Calculated properties

## LaMg2Pd (space group Cmcm, No. 63)
DFT (r2SCAN) results
lightness in the CIE L*a*b* color space: 83
CIELAB a*: -1
CIELAB b*: 5
chroma (C*_ab): 5

## Mg3Zn4Ga4 (space group Immm, No. 71)
DFT (r2SCAN) results
lightness in the CIE L*a*b* color space: 89
CIELAB a*: -2
CIELAB b*: 1
chroma (C*_ab): 2

## Sc3Pd2Si4 (space group C2/m, No. 12)
DFT (r2SCAN) results
lightness in the CIE L*a*b* color space: 76
CIELAB a*: 0.00
CIELAB b*: 5
chroma (C*_ab): 5

## La7Sn (space group Fm-3m, No. 225)
DFT (r2SCAN) results
lightness in the CIE L*a*b* color space: 87
CIELAB a*: -5
CIELAB b*: 4
chroma (C*_ab): 6

## Yb2SnGe2 (space group P4/mbm, No. 127)
DFT (r2SCAN) results
lightness in the CIE L*a*b* color space: 80
CIELAB a*: -4
CIELAB b*: 4
chroma (C*_ab): 6

## La3CeNd2N6 (space group C2/m)
DFT (r2SCAN) results
lightness in the CIE L*a*b* color space: 58
CIELAB a*: -3
CIELAB b*: 0.00
chroma (C*_ab): 3

## Pt5Cu2Si (space group Pbam, No. 55)
DFT (r2SCAN) results
lightness in the CIE L*a*b* color space: 81
CIELAB a*: 1
CIELAB b*: 6
chroma (C*_ab): 6

## ScMgZn17 (space group R3m, No. 160)
DFT (r2SCAN) results
lightness in the CIE L*a*b* color space: 86
CIELAB a*: -1
CIELAB b*: -3
chroma (C*_ab): 4

## YbCdGe (space group P-62m, No. 189)
DFT (r2SCAN) results
lightness in the CIE L*a*b* color space: 80
CIELAB a*: -2
CIELAB b*: 1
chroma (C*_ab): 2

## YNiCu (space group Pmma, No. 51)
DFT (r2SCAN) results
lightness in the CIE L*a*b* color space: 81
CIELAB a*: 0.00
CIELAB b*: 3
chroma (C*_ab): 3

## Cu2Si (space group Cm, No. 8)
DFT (r2SCAN) results
lightness in the CIE L*a*b* color space: 85
CIELAB a*: -2
CIELAB b*: 1
chroma (C*_ab): 2

## SrCaAu2In4 (space group Amm2)
DFT (r2SCAN) results
lightness in the CIE L*a*b* color space: 81
CIELAB a*: -1
CIELAB b*: -4
chroma (C*_ab): 4

## ordered Cs0.5Rb0.5Po2 (space group P4/mmm, No. 123)
r2SCAN+rVV10 results
lightness in the CIE L*a*b* color space: 87
CIELAB a*: 0.00
CIELAB b*: 1
chroma (C*_ab): 1

## CaAu2SnGe (space group P4/nmm)
DFT (r2SCAN) results
lightness in the CIE L*a*b* color space: 72
CIELAB a*: 0.00
CIELAB b*: -7
chroma (C*_ab): 7

## LaRh2P (space group Cmcm)
DFT (r2SCAN) results
lightness in the CIE L*a*b* color space: 74
CIELAB a*: 2
CIELAB b*: -1
chroma (C*_ab): 2

## WIr2 (space group Pnma)
DFT (r2SCAN) results
lightness in the CIE L*a*b* color space: 81
CIELAB a*: 0.00
CIELAB b*: -2
chroma (C*_ab): 2

## Mg6Pd2Bi (space group Immm, No. 71)
DFT (r2SCAN) results
lightness in the CIE L*a*b* color space: 87
CIELAB a*: -2
CIELAB b*: 5
chroma (C*_ab): 6

## ScZnGaSi (space group Pmmm, No. 47)
DFT (r2SCAN) results
lightness in the CIE L*a*b* color space: 85
CIELAB a*: -1
CIELAB b*: 1
chroma (C*_ab): 2

## AgZnAl (space group P3m1, No. 156)
DFT (r2SCAN) results
lightness in the CIE L*a*b* color space: 91
CIELAB a*: 1
CIELAB b*: -1
chroma (C*_ab): 1

## CaInBi (space group Cmcm, No. 63)
r2SCAN+rVV10 results
lightness in the CIE L*a*b* color space: 76
CIELAB a*: -3
CIELAB b*: -5
chroma (C*_ab): 6

## Sr2Pt4ZnGe3 (space group P-4m2, No. 115)
DFT (r2SCAN) results
lightness in the CIE L*a*b* color space: 78
CIELAB a*: 0.00
CIELAB b*: 6
chroma (C*_ab): 6

## La12Ni6Al (space group Im-3, No. 204)
DFT (r2SCAN) results
lightness in the CIE L*a*b* color space: 80
CIELAB a*: 0.00
CIELAB b*: 4
chroma (C*_ab): 4

## CsCl-type LaZn (space group Pm-3m, No. 221)
DFT (r2SCAN) results
lightness in the CIE L*a*b* color space: 83
CIELAB a*: -5
CIELAB b*: -2
chroma (C*_ab): 5

## SrPdAuAl2 (space group P4/nmm, No. 129)
DFT (r2SCAN) results
lightness in the CIE L*a*b* color space: 88
CIELAB a*: -2
CIELAB b*: 5
chroma (C*_ab): 5